Simulation summary

vdW-DF-cx run on C15 W2Hf (Fd-3m) finished: density of states within about 0.2 eV of the Fermi level = 0.444 states/eV per atom
LDA (VWN) run on Mn2PdZn intermetallic (P4/mmm), lattice parameters set to Mn2AuZn values finished: density of states within about 0.2 eV of the Fermi level = 0.681 states/eV per atom, mean Fermi velocity = 4.276 10⁵ m/s, spin polarisation near the Fermi level = -41.61 %, largest spin moment on one atom = 3.636 μB
DFT-r2SCAN run on Ge4SnC3 (P3m1) finished: density of states within about 0.2 eV of the Fermi level = 0.211 states/eV per atom
DFT-PBEsol run on Pt, (001) plane strained biaxially by -1% finished: density of states within about 0.2 eV of the Fermi level = 1.867 states/eV per atom, mean Fermi velocity = 4.080 10⁵ m/s
DFT-PBEsol run on TiNb4Ru5 (P4/mmm), +5.4% shear strain between [001] and [100] finished: density of states within about 0.2 eV of the Fermi level = 0.965 states/eV per atom, energy relative to the unstrained cell = 9.110 meV/atom, shear stress = 3.800 GPa
DFT-PBE run on In4CN3 (Pm-3m) finished: density of states within about 0.2 eV of the Fermi level = 0.332 states/eV per atom
DFT-PBEsol run on Au2AgSb (P-6m2) finished: density of states within about 0.2 eV of the Fermi level = 0.440 states/eV per atom
vdW-DF2 run on monoclinic BiBaO3 (C2/m) finished: density of states within about 0.2 eV of the Fermi level = 0.136 states/eV per atom